DFT results

Calculations on the (100) face of In5Ag4 in C2/m (film 10.0 angstroms in thickness) with hybrid DFT (HSE06) (remark: doubtful) yield a vacuum work function of 4.1 eV. Calculations on W3TaS7Te in P3m1 with TASK yield a N(E) within ~0.4 eV of EF of 0.193 states/eV per atom. Calculations on BaSr2Pb2Nb4O15 in P3m1 with MACE-MPA-0 (machine-learned potential) (remark: doubtful: the cell and its end members may not have kept one structure) yield a mixing enthalpy with respect to P3m1 Ba3Pb2Nb4O15 and P3m1 Sr3Pb2Nb4O15 of -3.393 meV per atom. With DFT-PBEsol, we obtain for Ba4Ca5Se3Te6 in C2 (remark: doubtful) a CBM effective mass of 0.37 mₑ.